First-principles data

A Ga atom (bonded to 5 O at 1.82 to 2.13 Å) in amorphous form of Ga₂O₃ (defect-free, melt-quenched sample 3) was studied in DFT-r2SCAN (remark: such values missed their lab check; a learned potential made the glass), where its ⁷¹Ga quadrupolar coupling constant C_Q equals -24.9 MHz and its quadrupolar asymmetry parameter ηQ equals 0.36.